Crystal & Symmetry & Functional & Cell volume per atom [Å3/atom] \\
\hline
BST50 & P4/mmm & PBEsol & 12.2 \\